Computed values

| Compound | Space group | Theory | Elastic constant C44 [GPa] | Elastic constant C55 [GPa] | Elastic constant C66 [GPa] |
|---|---|---|---|---|---|
| calcium titanium oxide | Imma | r2SCAN meta-GGA | 103 | 79.9 | 98.3 |